Computed values

CsMg4Sb3 (space group P4/mmm) | LDA | hole mass (harmonic mean over directions) 0.344 m_e
CoCu2In2 (space group P3m1), at 16 GPa | r²SCAN+rVV10 | volume 14.4 Å³ per atom
BaWAs3 (space group C2/m), at 1.5 GPa | LDA | density of states within about 0.2 eV of the Fermi level 0.375 states/eV per atom
Ni2Co3 (space group I4/mmm) | LDA | net magnetic moment 1.22 μB per atom [observed: Co0.6Ni0.4 (alloy, Fm-3m): saturation moment per atom 1.33 μB]
MgLiCuSnS4 (space group I-4), (001) plane strained biaxially by +2% | PBEsol | lowest optical phonon at the zone centre (negative if imaginary) 81.03 cm⁻¹
BaSrSn2N4 (space group I-4), uniaxial [110] strain of -1% | HSE06 | calculated smallest direct gap 2.291 eV
KLaTi2O6 (space group Imm2) | PBEsol | calculated band gap 1.99 eV
La2NiSi3 (space group Pmm2) | r²SCAN | electrons' mean free path at 300 K 5.751 nm
Y2Zn2AsSbO2 (space group P4mm) | HSE06 | calculated smallest direct gap 1.306 eV
La2TeSeO6F2 (space group P1) | r²SCAN+D4 (remark: doubtful: it includes the strain energy of another functional's geometry) | formation energy -2.62 eV per atom
W2IrNi (space group Pmm2), uniaxial [100] strain of -1.5% | HSE06 | lowest optical phonon at the zone centre (negative if imaginary) 85.31 cm⁻¹
In3AlP4 (space group R3m) | PBEsol | volume 24.1 Å³ per atom
Sn3SSe3Te2 (space group P3m1), constrained to the Pt3SSe3Te2 lattice | BEEF-vdW | calculated band gap 0.00 eV
YAg2Si2 (space group I4/mmm) | PBEsol | density of states within about 0.2 eV of the Fermi level 0.207 states/eV per atom | shear modulus (Hill average) 60.70 GPa | Young's modulus (Hill average) 154.6 GPa | elastic constant C11 176.4 GPa | elastic constant C12 71.68 GPa | elastic constant C13 83.30 GPa
KAlSi (space group P-6m2), constrained to the KGaSi lattice | r²SCAN | mean distance to the nearest neighbour 2.805 Å | mean distance from the Al site to its 3 nearest neighbours 2.394 Å
InB4N3P2 (space group Imm2) | r²SCAN | formation energy 0.03 eV per atom
CaB2HfO6 (space group R-3c) | r²SCAN | calculated smallest direct gap 5.745 eV
zinc(II) selenide, uniaxial [111] strain of -3% | r²SCAN | energy relative to the unstrained cell 6.878 meV/atom | uniaxial stress, positive in tension -3.080 GPa
Se2S (space group C2) | r²SCAN+D3(BJ) (remark: doubtful: two programs disagree under rev-vdW-DF2) | lattice constant a 7.330 Å | lattice constant b 4.470 Å
Se5S3 (space group P1), at 2 GPa | M05-2X | calculated band gap 4.79 eV
SO2 (space group P212121), +4.5% shear strain between [001] and [010] | r²SCAN+D3(BJ) | calculated smallest direct gap 3.180 eV
InGaAl2Sb4 (space group Cm) | PBEsol | mean electron effective mass 0.04 electron masses
YScInN3 (space group P2/m) | AM05 (remark: doubtful: it includes the strain energy of another functional's geometry) | formation energy -1.32 eV per atom
TaV5Sn6 (space group Immm) | WC (remark: doubtful: it includes the strain energy of another functional's geometry) | formation energy -0.02 eV per atom